Computed values

When a C atom (in a molecule with no bond to the surface; bonded to H, 2 C and Ru; one of 5 alike) of intact adsorbed (2,4-dimethylpentadienyl)(ethylcyclopentadienyl)ruthenium on α-cristobalite SiO2(101) slab with single (Q3) silanols at a coverage of 4.9 nm⁻² (adsorbed at a surface density of 0.61 × 10¹⁴ per cm²) is calculated with HSE06 ΔSCF on r²SCAN+rVV10 geometries (remark: not checked against measurements), the core-level C 1s binding-energy shift (relative to C bonded to H, 2 C and Ru in gaseous Ru(EtCp)(dmpd), a mean over 5 such atoms) is 0.34 eV.